Computed values

Task: estimate the PBE+D3(BJ) result for TiCl4 in P2/c.
Answer: static relative permittivity 7.1

Q: What does DFT (PBE) give for Al4P2AsSb in R3m (remark: doubtful)?
A: The static relative permittivity is 11.6.

Task: estimate the DFT (PBE) result for trigonal YLuO₃ in No. 156 (+3% biaxial strain in the (0001) plane).
Answer: static relative permittivity 25.9

Q: What does DFT (PBEsol) give for tetragonal SrSe₂ in No. 140 (on the lattice of SrS2) (remark: doubtful)?
A: The static relative permittivity is 11.3.

Task: estimate the DFT (PBEsol) result for RbBF4 in Cmcm.
Answer: static relative permittivity 4.3

Q: What does RPBE+D4 give for Mg2ZnO3 in P-3m1 (-3.6% uniaxial strain along [0001], other dimensions held)?
A: The static relative permittivity is 12.9.

Task: estimate the DFT (PBE) result for KLi6BiO6 in R-3m (+1.5% uniaxial strain along [1-100]).
Answer: static relative permittivity 10.9

Task: estimate the DFT (PBEsol) result for hexagonal La₂O₃ in No. 164 (+1.5% biaxial strain in the (10-10) plane).
Answer: static relative permittivity 27.7
In the lab, unstrained La2O3 (P-3m1) shows a static permittivity of 30 (approximate).

Task: estimate the DFT (PBE) result for chromatite (CaCrO₄) (-1.5% biaxial strain in the (001) plane).
Answer: static relative permittivity 9.0

Task: estimate the DFT (PBEsol) result for 4H-SiC (+0.5% uniaxial strain along [0001]).
Answer: static relative permittivity 10.6
Measurements on unstrained SiC (4H, P63mc) find a static permittivity of 10.

Q: What does DFT (PBE) give for trigonal BeZnO₂ in No. 156 (+1.5% biaxial strain in the (0001) plane)?
A: The static relative permittivity is 11.5.

Task: estimate the DFT (PBEsol) result for tetragonal HfO₂ (-2% biaxial strain in the (001) plane) (remark: doubtful).
Answer: static relative permittivity 37.4
Measurements on unstrained HfO2 (phase not stated) find a static permittivity of 21 (approximate value).